DFT results

With rev-vdW-DF2, we obtain for the reaction SiCH3* → CH3* + Si* on Si-terminated hexagonal MoSi2(10-11) (remark: not checked against measurements) a reaction energy for separately adsorbed reactants and products of 0.12 eV. Calculations on the etch step (*O)2SiF2 + ClF3(g) → (*O)SiF3 + *OClF2 (ClF3 breaking the Si-O back bond) on α-quartz SiO2(0001) with 9.7 F per nm² (surface unit cell of 1.44 nm²) with ωB97M-V//r2SCAN+rVV10 with a CCSD(T) cluster correction (remark: not checked against measurements; other bonds change too) yield an energy change from the separated reactants to the product of 0.45 eV.